Simulation summary

gaseous VO(OMe)2, name: dimethoxooxovanadium; binary-encounter-Bethe (BEB) theory on Hartree-Fock orbitals with an ωB97M-V threshold (remark: not checked against measurements; its ionization threshold is unsure; Hartree-Fock's electronic state may differ from DFT's); ⟨σ_ion v⟩ for Maxwellian electrons at kT_e = 2 eV: 2.7e-16 m³/s; ⟨σ_ion v⟩ for Maxwellian electrons at kT_e = 3 eV: 2e-15 m³/s; ⟨σ_ion v⟩ for Maxwellian electrons at kT_e = 5 eV: 1.4e-14 m³/s; ⟨σ_ion v⟩ for Maxwellian electrons at kT_e = 10 eV: 7.7e-14 m³/s
gaseous RuMe2, name: dimethylruthenium; binary-encounter-Bethe (BEB) theory on Hartree-Fock orbitals with an ωB97M-V threshold (remark: not checked against measurements; Hartree-Fock's electronic state may differ from DFT's); ⟨σ_ion v⟩ for Maxwellian electrons at kT_e = 2 eV: 6.2e-16 m³/s; ⟨σ_ion v⟩ for Maxwellian electrons at kT_e = 3 eV: 3.9e-15 m³/s; ⟨σ_ion v⟩ for Maxwellian electrons at kT_e = 5 eV: 2.1e-14 m³/s; ⟨σ_ion v⟩ for Maxwellian electrons at kT_e = 10 eV: 9.6e-14 m³/s
gaseous SbBr, name: antimony monobromide; binary-encounter-Bethe (BEB) theory on Hartree-Fock orbitals with an ωB97M-V threshold (remark: not checked against measurements); ⟨σ_ion v⟩ for Maxwellian electrons at kT_e = 2 eV: 7.3e-16 m³/s; ⟨σ_ion v⟩ for Maxwellian electrons at kT_e = 3 eV: 4.4e-15 m³/s; ⟨σ_ion v⟩ for Maxwellian electrons at kT_e = 5 eV: 2.2e-14 m³/s; ⟨σ_ion v⟩ for Maxwellian electrons at kT_e = 10 eV: 8.8e-14 m³/s
gaseous Ir(EtCp)(C2H4), name: (ethylcyclopentadienyl)(ethylene)iridium; binary-encounter-Bethe (BEB) theory on Hartree-Fock orbitals with an ωB97M-V threshold (remark: not checked against measurements; Hartree-Fock's electronic state may differ from DFT's); ⟨σ_ion v⟩ for Maxwellian electrons at kT_e = 2 eV: 1.4e-15 m³/s; ⟨σ_ion v⟩ for Maxwellian electrons at kT_e = 3 eV: 8.2e-15 m³/s; ⟨σ_ion v⟩ for Maxwellian electrons at kT_e = 5 eV: 4.4e-14 m³/s; ⟨σ_ion v⟩ for Maxwellian electrons at kT_e = 10 eV: 2e-13 m³/s